A Pt atom (in C8H13Pt; bonded to 7 C, and to Al of the surface) of the adsorbed product of the step Pt(MeCp)Me3 → Pt(MeCp)Me2* + Me* on bare Al(111) (coverage 0.91 per nm²) was studied in PBEsol ΔSCF on r²SCAN+rVV10 geometries (remark: not checked against measurements; the product may have lower forms; less sure for a transition metal in a compound), where its core-level Pt 4f7/2 binding-energy shift (relative to Pt bonded to 8 C in gaseous Pt(MeCp)Me3, after adding the adsorbate-free surface's work function) equals -2.01 eV.